Simulation summary

Within r2SCAN+rVV10, the ZrSSe-on-HfSe2 bilayer, with the ZrSSe layer ordered S-Zr-Se upward, going from AbC AcB to AbC BaC stacking by sliding (site letters run upward, cations lowercase and anions uppercase, layers constrained to equal in-plane lattice constants) (remark: not checked against measurements) is found to have an interlayer binding energy per unit area for the AbC BaC stacking of 16.29 meV/Å², a sliding barrier out of AbC BaC stacking of 13.82 meV per unit cell, a sliding energy barrier per unit area, starting from AbC BaC stacking of 1.140 meV/Å², a sliding barrier out of AbC AcB stacking of 11.10 meV per unit cell and a peak shear stress τ_max, sliding from the AbC BaC stacking of 255 MPa. Within r2SCAN + T-matrix and Boltzmann transport, Zn in an interstitial position in zinc-blende AlP [F-43m, cubic] (net charge +2 per defect, number density 1 x 10^20/cm^3, scattering by free charge carriers excluded) (remark: this method missed its lab check on dopants that give free carriers; the defect's scattering is probably a little low) is found to have a relative lowering of the 300 K lattice thermal conductivity of 59 % and a 300 K thermal resistivity rise due to defects of 13 m K/kW. An O atom (neighbours Ga at 1.93 Å (which has 4 O), Ga at 1.96 Å (4 O), Ga at 1.97 Å (4 O), Ga at 2.13 Å (5 O); 2.21 Å from the defect) at an O vacancy (charge +2; the missing O was bonded to 2 Ga and 1 Zn; nearest metals Ga at 1.8 Å, Zn at 2.0 Å, Ga at 2.1 Å, Ga at 3.3 Å and Ga at 3.7 Å) in low-density amorphous InGaZnO4 (5.53 g/cm³) (smeared by 1 eV, energy axis anchored to the peak position measured for ZnO) was studied in r2SCAN with a full core hole (remark: such values missed their lab check; a learned potential made the glass), where its E_onset (O K-edge, σ = 0.25 Mb) equals 533.22 eV, its intensity-weighted mean energy of the O K-edge absorption (528–548 eV) equals 538.70 eV and its O K-edge NEXAFS peak energy (sole peak) equals 535.8 eV. Si_3≡Si• with added SH near the interface of HfO2 on Si(001) (d = 0.7 Å into Si, interface 2: lower Si(001)/HfO2) was studied in HISS (remark: one site in one model; the site was built around H, so may be tight; a lower structure may be missing; the passivant also bonds to other atoms; a nearby site is lower; a lower state of another sort isn't counted; its depth differs with its charge; not checked against measurements), where its passivation reaction energy (negative if exothermic) exchanging atoms with orthorhombic S8 and H2 molecules (Fermi level at mid-gap of Si) equals -2.07 eV and its defect passivation energy with H2S as the reactant and 1/2 H2 as the byproduct (Fermi energy at the center of the silicon bandgap, negative if exothermic) equals -1.57 eV. A Zn atom (bonded to 4 O; 3.26 Å from the defect) at an O vacancy holding one H (charge -1; as H on metal; the missing O was bonded to 2 Ga and 1 Zn; nearest metals Zn at 1.7 Å, Ga at 1.7 Å, Ga at 2.1 Å, Zn at 3.4 Å and Ga at 3.5 Å) in a-GaZnO (Ga:Zn = 1:1) was studied in DFT (r2SCAN) (remark: not checked against measurements; a learned potential made the glass; metals trap two of the electrons; without the cell's charged background, about 0.2 eV higher per unit of positive charge; with the core hole its sign may differ), where its Zn 1s binding energy shift in the initial-state approximation, relative to the Zn mean in the pristine film equals -0.10 eV and its initial-state ΔBE(Zn 1s) vs. the same atom without the defect equals -0.06 eV. Within r2SCAN-D4//ωB97X-D3(BJ), the gas-phase dissociative electron attachment e⁻ + ScH(NMe2)2 → Sc(NMe2)2 + H⁻ (remark: not checked against measurements) is found to have a thermodynamic energy threshold E_thr at 0 K of 2.42 eV. Within r2SCAN+rVV10 on rescaled rev-vdW-DF2 geometries, Cl migration toward the Al-terminated (110) face of Al3Ti from below (1.4 Cl per nm², outward diffusion, most stable site at 2.15–5 Å depth to most stable site on the surface) (remark: not checked against measurements; metastable, as a structure with a displaced host atom lies over 1 eV lower; the saddle leads to a state with a displaced host atom; not the effective barrier, as the route passes a lower minimum that would trap the atom) is found to have an E_TS − E_IS without zero-point energy of 0.05 eV. A Ti–Y defect pair (Ti(Al)–Y(Al)) in wurtzite AlN (charge 0, spin 1/2, about Cs symmetry, nucleus: Ti with 4 N at 1.96 to 2.05 Å, part of the defect and with the most spin) was studied in hybrid DFT (HSE06) (remark: transition-metal guests' couplings missed their lab check; much of the isotropic part may be the PAW potential's error; the orbital term is left out, and may be large), where its ⁴⁷Ti Fermi contact term a_iso equals 35.1 MHz. S on Ge's site next to interstitial H in diamond-cubic Ge [Fd-3m] (at the measured lattice, charge +1, C3v symmetry, local vibrational mode: the 3rd highest of 3, 2-fold degenerate) was studied in DFT (r2SCAN) (remark: the cell may be too small), where its ω_harm equals 306 cm^-1, its harmonic frequency calculated in the 64-atom host supercell with one k-point equals 305 cm^-1 and its harmonic frequency with ³⁴S substituted for the defect's ³²S equals 302 cm^-1. An O atom (bonded to 3 In and 1 Zn; 3.41 Å from the defect) at an O vacancy with one H 2.1 Å away (charge -1; as H on metal; the missing O was bonded to 3 In; the metals nearest to the vacant site are In at 1.7 Å, In at 1.8 Å, In at 2.2 Å, In at 3.6 Å and In at 3.9 Å) in a-InZnO (In:Zn = 5:1) was studied in DFT (r2SCAN) (remark: such values missed their lab check; a learned potential made the glass; the structure isn't a minimum in HSE06; metals trap two of the electrons, and in HSE06 such forms are almost never as stable as charge +1; the sign means little, as η is near 1), where its ¹⁷O quadrupolar coupling constant C_Q equals 3.27 MHz and its η (EFG) equals 0.92. the reaction Ru(CH3)Cp(CO)2* + O* → Ru(cyclo[CCHCHCHCH])(CH3)(CO)2* + OH* on Ru(0001) was studied in harmonic transition-state theory on r2SCAN+rVV10//rev-vdW-DF2 (remark: the same calculation in rev-vdW-DF2 missed its lab check on barriers; a ligand is bound by another atom than usual; an adsorbate's ring lies on the surface, and has nearly left its metal), where its log10 of the reverse reaction rate per site in s⁻¹ at unit coverages and 300 °C equals -5.7. Within r2SCAN+rVV10, the band of the Si-O stretch of OH bonded to Si (mixed with the bend of OH bonded to Si; motion of the slab's own bonds; the higher in wavenumber of 2 such; one mode per cell) at the reacting site before the step O-MoOCl3* + H2S → O-MoOCl2(SH)* + HCl (earlier: MoOCl4 binds at O-H and loses Cl as HCl) on OH-terminated α-cristobalite SiO2(101) with 4.9 single Si-OH groups per nm² (in-plane cell area of 1.6 nm²) is found to have an average length of the stretching bonds of 1.633 Å, a Cartesian spring constant between the bonded atoms along the internuclear axis of 25.4 eV/Å² and a portion of the band attributable to the stated motion of 48 %.